| crystal | system | theory | remark | initial-state O 1s binding-energy shift (relative to its element's mean in the defect-free film) [eV] | initial-state O 1s binding-energy shift (relative to the same atom without the defect) [eV] |
|---|---|---|---|---|---|
| low-density amorphous InGaZnO4 (5.24 g/cm³) | O atom (bonded to 1 In, 1 Ga and 1 Zn; 2.84 Å from the defect) at an O vacancy holding one H (charge +1; as H on metal; the missing O was bonded to 1 In, 1 Ga and 1 Zn; nearest metals Zn at 1.9 Å, In at 2.2 Å, Zn at 2.7 Å, Ga at 2.9 Å and In at 3.2 Å) | DFT-r2SCAN | not checked against measurements; a learned potential made the glass; without the cell's charged background, about 0.2 eV higher per unit of positive charge; with the core hole its sign may differ | 0.23 | 0.25 |